DFT results

1. hexagonal molybdenum(IV) telluride, Au atom occupying a Mo lattice site (Au(Mo)): r2SCAN+rVV10 with HSE06 band edges (remark: such peaks were too low in GaN) peak photon energy emitted if hole capture by the -1 charge state is radiative 0.69 eV
2. diamond-cubic germanium (space group Fd3̄m, #227), substitutional Ti dopant (Ti(Ge)): r2SCAN with HSE06 band edges (remark: an unsure finite-size correction; such peaks were too low in GaN; this method missed its lab check on levels) peak photon energy emitted if hole capture by the -1 charge state is radiative 0.53 eV